compound	symmetry	case	functional	binding energy from the valence band top [eV]	binding energy shift [eV]	initial state part of the shift [eV]	screening part of the shift [eV]
BaZn2Si2O7	Cmcm	O 1s core level, reference: IrO2, in space group 136	DFT-r2SCAN	529.13	-0.87	-3.39	2.52